When CH3CCCCH2 adsorbed on Al/Rh-terminated RhAl(110) precovered with 4.9 AlCl per nm² (1.01 nm² cell) is calculated with rev-vdW-DF2 (remark: an adsorbed state may be short-lived), the q_ads (Bader) is -1.39 e, the adsorption-induced work function shift Δφ is -0.95 eV and the highest-frequency harmonic mode of the adsorbate is 2993 cm^-1.
When Cu(cyclo[CCHCHCHCH])(P(CH3)3) adsorbed on Al/Cu-terminated θ-CuAl2(101) is calculated with rev-vdW-DF2, the q_ads (Bader) is -0.95 e, the work function change upon adsorption at one adsorbate per 1.88 nm² is -0.73 eV and the highest-frequency harmonic mode of the adsorbate is 3121 cm^-1.